DFT (r2SCAN) run on Li2UV2S6 (C2/m) finished: barycentre of the filled part of the S 3p band referenced to the valence band edge E_v = -3.13 eV
r²SCAN+rVV10 run on C14H16N2O (P-1) finished: m_e* at 14° from b = 5.3 m₀, conduction-band effective mass 19° off the bc-plane normal = 15 m₀, electron mass 14° off the ab-plane normal = 47 m₀